Calculated properties

- LiBiS2 (space group R-3m), (10-14) face: r²SCAN ionization potential 5.00 eV
- SrGa2Te2Se2 (space group Cccm), (0 1 1) face: r²SCAN+rVV10 ionization potential 5.91 eV
- Sr2CdAs2 (space group Cmc21), (1 3 0) face: r²SCAN+rVV10 ionization potential 3.46 eV
- CdZnS2 (space group I-42d), (1 0 2) face: r²SCAN ionization potential 6.27 eV
- LiSrYS3 (space group Pnma), (1 0 1) face: r²SCAN ionization potential 5.48 eV
- RbB3O5 (space group P212121), (1 0 0) face: r²SCAN ionization potential 5.67 eV
- CuPO3 (space group R-3), (10-11) face: r²SCAN ionization potential 5.74 eV
- MgHg3S4 (space group P-43m), (1 0 0) face: r²SCAN ionization potential 6.04 eV
- ZrSn15S32 (space group R-3m), (02-21) face: r²SCAN ionization potential 5.98 eV
- wittichenite-type Cu3SbS3, (0 2 1) face: r²SCAN ionization potential 4.87 eV
- K3Au3Sb2 (space group R-3m), (0001) face: r²SCAN+rVV10 ionization potential 3.14 eV
- rock-salt RbI (space group Fm-3m), (1 0 0) face: r²SCAN ionization potential 5.86 eV [measured: RbI (Fm-3m): ionisation energy = 7.3 eV (photoemission threshold)]
- LiNiVO4 (space group Imma), (0 0 1) face: r²SCAN ionization potential 6.75 eV
- LaCu3Se3 (space group P-31m), (11-21) surface: r²SCAN ionization potential 4.11 eV
- Ca5Ta4O15 (space group P-3c1), (0001) face: r²SCAN ionization potential 5.67 eV
- Bi(N3)3 (space group P-1), (0 1 0) face: r²SCAN ionization potential 7.33 eV
- Ca3Ga2Ge4O14 (space group C2), (1 0 0) face: r²SCAN ionization potential 6.88 eV
- LiSr2Nb3O10 (space group I-4m2), (0 0 1) face: r²SCAN ionization potential 5.97 eV
- denningite-type CuMnTe4O10, (1 1 0) face: r²SCAN+U ionization potential 7.23 eV
- BiRhSe (space group P213), (1 0 0) face: r²SCAN ionization potential 4.68 eV
- InO (space group Pbca), (001) surface: r²SCAN ionization potential 5.82 eV
- AgAlTe2 (space group I-42d), (1 1 0) face: r²SCAN+rVV10 ionization potential 5.63 eV
- 2H-VTe2 (space group P63/mmc), (0001) surface: r²SCAN+rVV10 ionization potential 5.34 eV
- Ca4PdO6 (space group R-3c), (11-20) face: r²SCAN ionization potential 4.29 eV
- Ba2CaWO6 (space group I4/m), (1 0 0) face: r²SCAN ionization potential 5.33 eV
- PdV2O6 (space group C2/c), (0 2 1) face: r²SCAN ionization potential 6.77 eV
- Ag2MgSiSe4 (space group Pc), (0 1 0) face: r²SCAN+rVV10 ionization potential 5.86 eV
- YBO3 (space group Pnma), (101) surface: r²SCAN ionization potential 6.40 eV
- Ag2HgGeSeS3 (space group Pc), (0 1 0) face: r²SCAN ionization potential 5.89 eV
- SrBe2N2 (space group I4/mcm), (001) surface: r²SCAN ionization potential 1.39 eV
- CdAs2 (space group P21/c), (1 0 0) face: r²SCAN+rVV10 ionization potential 4.32 eV
- BeGa2S4 (space group I-4), (100) surface: GGA-PBEsol ionization potential 6.19 eV